Simulation summary

tetragonal rutile SnO2, Fe substitutional on Sn (Fe_Sn), total spin moment of 4 μB in the 0 charge state and 5 μB in the -1 charge state by DD-r2SCAN -> mass-weighted displacement ΔQ between the charge states (0/-1) 1.56 amu^½ Å, largest displacement of an atom between the charge states (0/-1) 0.12 Å
the reaction CoH(PF3)4* → Co(PF3)4* + H* on Si-terminated CoSi2(111) precovered with 6.1 Si per nm², 1.49 nm² cell by harmonic transition-state theory on RPBE//rev-vdW-DF2 (remark: the barrier may be too low, as DFT didn't follow the whole path) -> log10 of the reaction probability per collision from the gas (300 °C) -12.8
a shorted capacitor of wurtzite Al0.67Sc0.33N (0001) between Ti-ended TiN(111) electrodes, 8 cation planes thick, ordered alloy with zigzag chains of the rarer cation, rock-salt TiN strained to fit the film, abrupt single-domain model, polarized from bottom to top, with one added H atom in the top electrode, one per 55 Å², neutral cell, planes counted from the interface that the polarization points away from by r2SCAN+rVV10 (remark: not checked against measurements; the electrode is strained by up to 5.6%) -> density of states at the Fermi level in cation plane 7 0.0062 per eV per cation, density of states at the Fermi level in cation plane 8 0.025 per eV per cation
Si2Cl6 adsorbed on Si-terminated TaSi2(10-12) precovered with 7.9 Cl per nm², 1.53 nm² cell by rev-vdW-DF2 (remark: the surface itself rearranges; the layer rearranges into a lower form than its reference; an adsorbed state may be short-lived; may include a further rebuilding of the surface) -> net Bader charge on the adsorbate 0.00 e, work function change on adsorption -0.02 eV, highest harmonic wavenumber of the adsorbate 594 cm-1